| Compound | Space group | Case | Theory | Static permittivity, as AMSET was given it | Polar phonon's effective energy [meV] |
|---|---|---|---|---|---|
| AlGeTe3 | P-31m | temperature: 600, carriers: electrons, doping: 19 | phonons at Γ and the response to a field (r2SCAN+rVV10) | 14.1 | 30 |
| low-pressure BMg3N3 | - | - | phonons at Γ and the response to a field (r2SCAN) | 8.7 | 67 |
| FNa3Te | Pm-3m | temperature: 900, bands: hse06, carriers: electrons, doping: 19 | phonons at Γ and the response to a field (r2SCAN+rVV10) | 8.8 | 30 |
| CuBe2GaS4 | I-42m | - | phonons at Γ and the response to a field (r2SCAN) | 8.4 | 56 |
| β-NaFeO2-type GaLiSe2 | - | - | phonons at Γ and the response to a field (r2SCAN) | 7.9 | 36 |
| monoclinic Ag3O4V | - | - | phonons at Γ and the response to a field (r2SCAN) | 10.4 | 28 |
| half-Heusler CoNbSn | - | - | phonons at Γ and the response to a field (r2SCAN) | 34.2 | 39 |
| Bi2MgTe4 | R-3m | - | phonons at Γ and the response to a field (r2SCAN+rVV10) | 48.5 | 18 |
| Nb2Te9 | P-1 | - | phonons at Γ and the response to a field (r2SCAN+rVV10) | 17.7 | 9 |
| pyrochlore Y2Hf2O7 | Fd-3m | - | phonons at Γ and the response to a field (r2SCAN) | 35.9 | 64 |
| SnW2O8 | P2/c | - | phonons at Γ and the response to a field (r2SCAN) | 13.1 | 61 |
| β-NaFeO2-type CdGeN2 | - | - | phonons at Γ and the response to a field (r2SCAN) | 11.4 | 69 |
| SnGe2O6 | P42/mnm | temperature: 900, bands: hse06, carriers: holes, doping: 19 | phonons at Γ and the response to a field (r2SCAN) | 13.1 | 80 |
| Cd2TeSe | P-4m2 | - | phonons at Γ and the response to a field (r2SCAN+rVV10) | 10.4 | 23 |
| MgP2Zn2 | P-3m1 | - | phonons at Γ and the response to a field (r2SCAN) | 25.5 | 39 |
| Nb8O14Sr | Pbam | - | phonons at Γ and the response to a field (r2SCAN) | 43.3 | 46 |